Calculated properties

formula, space group, method, absorptive part of the interband relative permittivity at 3 eV, absorptive part of the interband relative permittivity at 5 eV
Al4 Au8 Y1, I4/mmm, r2SCAN, 9.5, 5.8